{"formula": "Mn₆NiRh", "sg": "P4/mmm", "xc": "r²SCAN", "400–700 nm absorption cross section per volume of a sphere in water in the small-particle limit [μm²/μm³]": 11, "700–1350 nm absorption cross section per volume of a sphere in water in the small-particle limit [μm²/μm³]": 3.2}
{"formula": "NbW₄Cr", "sg": "P4/mmm", "xc": "r²SCAN", "400–700 nm absorption cross section per volume of a sphere in water in the small-particle limit [μm²/μm³]": 11, "700–1350 nm absorption cross section per volume of a sphere in water in the small-particle limit [μm²/μm³]": 3.8}
{"formula": "Ba₃Mg₂", "sg": "P-3m1", "xc": "r²SCAN", "400–700 nm absorption cross section per volume of a sphere in water in the small-particle limit [μm²/μm³]": 32, "700–1350 nm absorption cross section per volume of a sphere in water in the small-particle limit [μm²/μm³]": 11}
{"formula": "Pt₃Si₂", "sg": "Cmcm", "xc": "r²SCAN", "400–700 nm absorption cross section per volume of a sphere in water in the small-particle limit [μm²/μm³]": 16, "700–1350 nm absorption cross section per volume of a sphere in water in the small-particle limit [μm²/μm³]": 5.7}
{"formula": "La₂AuGe₃", "sg": "Fmmm", "xc": "r²SCAN", "400–700 nm absorption cross section per volume of a sphere in water in the small-particle limit [μm²/μm³]": 14, "700–1350 nm absorption cross section per volume of a sphere in water in the small-particle limit [μm²/μm³]": 5.8}
{"formula": "Mg₃Ni₄As₄", "sg": "Immm", "xc": "r²SCAN", "400–700 nm absorption cross section per volume of a sphere in water in the small-particle limit [μm²/μm³]": 14, "700–1350 nm absorption cross section per volume of a sphere in water in the small-particle limit [μm²/μm³]": 7.2}
{"formula": "Sc₂Ru₃Si", "sg": "P6₃/mmc", "xc": "r²SCAN", "400–700 nm absorption cross section per volume of a sphere in water in the small-particle limit [μm²/μm³]": 12, "700–1350 nm absorption cross section per volume of a sphere in water in the small-particle limit [μm²/μm³]": 4.0}
{"formula": "Zr₃NiAu₂Al₃", "sg": "P-62m", "xc": "r²SCAN", "400–700 nm absorption cross section per volume of a sphere in water in the small-particle limit [μm²/μm³]": 14, "700–1350 nm absorption cross section per volume of a sphere in water in the small-particle limit [μm²/μm³]": 4.8}
{"formula": "Zr₄PtAu", "sg": "P4/mcc", "xc": "r²SCAN", "400–700 nm absorption cross section per volume of a sphere in water in the small-particle limit [μm²/μm³]": 18, "700–1350 nm absorption cross section per volume of a sphere in water in the small-particle limit [μm²/μm³]": 4.2}
{"formula": "Sr₂AgAu", "sg": "Pmc2₁", "xc": "r²SCAN", "400–700 nm absorption cross section per volume of a sphere in water in the small-particle limit [μm²/μm³]": 38, "700–1350 nm absorption cross section per volume of a sphere in water in the small-particle limit [μm²/μm³]": 6.6}
{"formula": "Zr₆TiGa₂", "sg": "P-62m", "xc": "r²SCAN", "400–700 nm absorption cross section per volume of a sphere in water in the small-particle limit [μm²/μm³]": 14, "700–1350 nm absorption cross section per volume of a sphere in water in the small-particle limit [μm²/μm³]": 4.3}
{"formula": "MnNi₅", "sg": "P-62m", "xc": "r²SCAN", "400–700 nm absorption cross section per volume of a sphere in water in the small-particle limit [μm²/μm³]": 16, "700–1350 nm absorption cross section per volume of a sphere in water in the small-particle limit [μm²/μm³]": 3.9}